When Al2SeS (R3m) (R3m order with 0% unlike pairs) is calculated with PBE+D3(BJ), the relative energy taking the R3m atomic ordering with 33% unlike-species pairs as zero is -0.121 meV per atom.